Calculated properties

Tl3AsSe3 (R3m)
functional: r²SCAN
unit cell dimension a: 10.08 Å
c: 7.191 Å
observed: a = 9.8, c = 7.08 Å

PtCu3 (Pm-3m, no. 221), Ni substitutional on Pt, on 1 of 8 sublattice sites
functional: r²SCAN
unit cell dimension a: 3.668 Å
average bond length at the dopant site (12 nearest neighbors): 2.546 Å
atomic volume change ΔΩ/Ω0: -1.233 %

LaIrCoO6 (P312, no. 149)
functional: r²SCAN
unit cell dimension a: 5.048 Å
c: 5.192 Å

double perovskite La2FeCoO6 (R-3, no. 148)
functional: r²SCAN
unit cell dimension a: 5.489 Å
c: 13.20 Å